Computed values

| crystal | symmetry | theory | result |
|---|---|---|---|
| AlCd2CuTe4 | I-42m | PBEsol | V/N 30.2 Å³ per atom |
| B4AlP3As2 | Imm2 | MS0 | direction-averaged hole mass mh (harmonic mean) 0.342 m₀ |